Simulation summary

According to r2SCAN+rVV10, vacancy-compensated Ga-doped Hf0.75Zr0.25O2 in the antipolar Pbca structure, 12.5% Ga on cation sites, 3.12% V_O on O sites (stress-free, Hf21Zr7Ga4O62 SQS supercell, one configuration) has an effective coordination number of gallium of 5.5, a d_mean(Ga), bond length of 2.005 Å, an effective coordination number of hafnium of 6.6, a d_mean(Hf), bond length of 2.121 Å, an effective coordination number of zirconium of 6.7 and a d_mean(Zr), bond length of 2.143 Å.
According to r2SCAN+rVV10, layered hexagonal (held flat) GaN with Ca on 8.33% of the cation sites and Sn on 8.33% of the cation sites (stress-free, one quasi-random Ga40Ca4Sn4N48 cell) has an effective coordination number of gallium of 3.6, a d_mean(Ga), bond length of 1.963 Å, an effective coordination number of calcium of 4.7, a d_mean(Ca), bond length of 2.263 Å, an effective coordination number of tin of 4.6 and a d_mean(Sn), bond length of 2.101 Å.
According to r2SCAN+rVV10, vacancy-compensated Ga-doped ZrO2 in the antipolar Pbca structure, 6.25% Ga on cation sites, 1.56% V_O on O sites (lattice-matched to the polar phase's (001) plane under +3% biaxial strain, own minimum-energy orientation, cation disorder from a single Zr30Ga2O63 SQS) has an effective coordination number of gallium of 4.7, a d_mean(Ga), bond length of 1.988 Å, an effective coordination number of zirconium of 6.7, a d_mean(Zr), bond length of 2.163 Å, an effective coordination number of oxygen of 3.3 and a d_mean(O), bond length of 2.150 Å.
At the r2SCAN+rVV10 level, (Mg, Ge) co-doped layered hexagonal GaN with 12.5% Mg and 12.5% Ge on the cation sites, layers held flat (stress-free, Ga36Mg6Ge6N48 SQS supercell, one configuration) shows an effective coordination number of gallium of 3.7, a d_mean(Ga), bond length of 1.954 Å, an effective coordination number of germanium of 4.1, a d_mean(Ge), bond length of 1.912 Å, an effective coordination number of magnesium of 4.2 and a d_mean(Mg), bond length of 2.074 Å.
According to r2SCAN+rVV10, (Be, Ge) co-doped layered hexagonal GaN with 8.33% Be and 8.33% Ge on the cation sites, layers held flat (stress-free, Ga40Be4Ge4N48 SQS supercell, one configuration) has an effective coordination number of gallium of 3.5, a d_mean(Ga), bond length of 1.926 Å, an effective coordination number of beryllium of 3.0, a d_mean(Be), bond length of 1.723 Å, an effective coordination number of germanium of 3.7 and a d_mean(Ge), bond length of 1.876 Å.